Simulation summary

When the (001) face of Pd5Ag6Sb (space group P4/mmm, #123) (sites: 2) is calculated with RPA, on RPBE's structures, the RPA adsorption energy of H is 0.20 eV, the RPA adsorption energy of CO is -0.12 eV and the E_ads(H) − E_ads(CO) (RPA) is 0.32 eV. When CaB3N (space group P21/c) is calculated with r²SCAN, the V/N is 10 A^3/atom.